| Formula | Space group | Theory | Result |
|---|---|---|---|
| LiInS<sub>2</sub> | Pm, monoclinic | a fit to the RPA's screening (on r2SCAN's bands) | inverse screening radius 1.19 Å⁻¹ |
| Ca<sub>3</sub>MgCo<sub>2</sub>Ni<sub>6</sub> | Pm, monoclinic | r2SCAN meta-GGA | cell volume per atom 14.8 A^3/atom |
| Mn6Au2Sn | I4/mmm | r2SCAN meta-GGA | cell volume per atom 16.3 A^3/atom |
| TbNiAl | P-62m, hexagonal | r2SCAN meta-GGA | volumetric mass density 7.53 g/cm^3; formation energy with respect to competing phases 6 meV/atom; electronic DOS g(E<sub>F</sub>) 0.77 per eV per atom |
| Mg<sub>5</sub>Ag<sub>8</sub> | I4/m, tetragonal | r2SCAN meta-GGA | volumetric mass density 6.97 g/cm^3; formation energy with respect to competing phases 41 meV/atom; energy of cohesion 2.56 eV/atom; electronic DOS g(E<sub>F</sub>) 0.28 per eV per atom |
| MgAl<sub>2</sub>TiN<sub>4</sub> | P-3m1, trigonal | r2SCAN meta-GGA | B<sub>0</sub> 206 GPa |
| Li<sub>2</sub>Mn<sub>3</sub>B<sub>2</sub>O<sub>7</sub> | Cc, monoclinic | r2SCAN meta-GGA | volumetric mass density 3.89 g/cm^3; energy of cohesion 5.45 eV/atom |
| Cs<sub>2</sub>Ca<sub>2</sub>BrCl<sub>5</sub> | I422, tetragonal | r2SCAN meta-GGA | optical dielectric constant calculated with r2SCAN 2.72 |